DFT results

formula	space group	case	theory	remark	result
Na2NiFeF7	Imma	Co substituting for Ni, 1 in 4	HSEsol	not the ground state	theoretical gap between filled and empty levels 2.302 eV; net spin moment of the cell 29 μB; largest spin moment on one atom 4.262 μB
delafossite ScCuO₂	R3̄m, #166	Ti replacing Sc, on 1 of 13 sublattice sites	HISS	-	theoretical gap between filled and empty levels 3.502 eV; net spin moment of the cell 1 μB; largest spin moment on one atom 0.795 μB
WMoS2Te2	P-3m1	-	HSE12	-	theoretical gap between filled and empty levels 0.192 eV
ordered Sn₀.₁₂₅Ge₀.₁₂₅Si₀.₇₅	Pmm2, #25	In replacing Ge, on 1 of 4 sublattice sites	LDA	-	theoretical gap between filled and empty levels 0.000 eV
ScTl₂SbTe₄	P2/m, #10	Hg replacing Tl (site 1 of 2), on 1 of 8 sublattice sites	PBEsol	-	theoretical gap between filled and empty levels 0.000 eV
PbSnSe₂	R3̄m, #166	Cl replacing Se (next to 6 Pb), on 1 of 16 sublattice sites	r2SCAN	-	theoretical gap between filled and empty levels 0.000 eV
ilmenite-type zinc metatitanate	-	vanadium replacing Zn, x_V = 7.14%	r2SCAN50	-	theoretical gap between filled and empty levels 5.869 eV; net spin moment of the cell 3 μB; largest spin moment on one atom 2.443 μB
reidite (zirconium(IV) silicate)	-	Ru replacing Zr, on 1 of 4 sublattice sites	LDA	-	theoretical gap between filled and empty levels 0.000 eV
Cs4Au3Ag	Pmm2	neutral Au vacancy (site 3 of 3), 32-atom cell	PBEsol	-	theoretical gap between filled and empty levels 0.000 eV
Ga6PSb5	Pmm2	-	LDA	-	theoretical gap between filled and empty levels 0.000 eV
MgPb₄S₂Se₃	Cm, #8	Sb replacing Pb (site 4 of 4), on 1 of 12 sublattice sites	r2SCAN+SOC	-	theoretical gap between filled and empty levels 0.000 eV
Ba2La2NiTe2O12	R-3	neutral Ba vacancy, 38-atom cell	PBEsol	-	theoretical gap between filled and empty levels 0.000 eV